Computed values

Crystal; Space group; Functional; Formation enthalpy [eV per atom]
intermetallic NbMo5; C2/m; hybrid DFT (HSE06); -0.07